Computed values

* GaAs in #216, As primary knock-on atom (PKA), bonded to 4 Ga, 144-atom cell at 0 K, kicked along [-0.2 -1 -0.57], 29° from pointing at a bonded neighbour, on a line that passes 1.2 Å from the Ga atom 2.1 Å ahead: r2SCAN molecular dynamics maximum excursion d_max of the primary knock-on atom (PKA) following a recoil of 6.91 eV 1.26 angstrom, maximum excursion d_max of the primary knock-on atom (PKA) following a recoil of 8.29 eV 1.49 angstrom, maximum excursion d_max of the primary knock-on atom (PKA) following a recoil of 9.95 eV 1.81 angstrom, maximum excursion d_max of the primary knock-on atom (PKA) following a recoil of 11.9 eV 2.21 angstrom, maximum excursion d_max of the primary knock-on atom (PKA) following a recoil of 14.3 eV 2.57 angstrom, maximum excursion d_max of the primary knock-on atom (PKA) following a recoil of 17.2 eV 2.83 angstrom
* SiGe in F-43m, recoiling Si atom, bonded to 4 Ge, 144-atom cell at 0 K, kicked about 3° off [-1-1-1], 68° from pointing at a bonded neighbour, on a line that passes 2.1 Å from the Ge atom 4.1 Å ahead: r2SCAN molecular dynamics maximum excursion d_max of the primary knock-on atom (PKA) following a recoil of 6.91 eV 2.64 angstrom, maximum excursion d_max of the primary knock-on atom (PKA) following a recoil of 8.29 eV 3.10 angstrom, maximum excursion d_max of the primary knock-on atom (PKA) following a recoil of 9.09 eV 3.44 angstrom, maximum excursion d_max of the primary knock-on atom (PKA) following a recoil of 9.95 eV 5.06 angstrom
* Al2O3, O primary knock-on atom (PKA), corundum structure, bonded to 4 Al, 190-atom cell at 0 K, kicked along [-0.57 1 -0.43 -0.25], 48° from pointing at a bonded neighbour, on a line that passes 1.1 Å from the O atom 4.5 Å ahead: r2SCAN molecular dynamics maximum excursion d_max of the primary knock-on atom (PKA) following a recoil of 32.6 eV 4.47 angstrom, maximum excursion d_max of the primary knock-on atom (PKA) following a recoil of 35.7 eV 4.75 angstrom
* Si2N2O, recoiling O atom, sinoite structure, axes c < b < a, bonded to 2 Si, 200-atom cell at 0 K, kicked along [0.34 -0.12 -1], 70° from pointing at a bonded neighbour, on a line that passes 0.9 Å from the N atom 3.4 Å ahead: r2SCAN molecular dynamics maximum excursion d_max of the primary knock-on atom (PKA) following a recoil of 9.95 eV 1.96 angstrom, maximum excursion d_max of the primary knock-on atom (PKA) following a recoil of 10.9 eV 2.44 angstrom, maximum excursion d_max of the primary knock-on atom (PKA) following a recoil of 11.9 eV 2.82 angstrom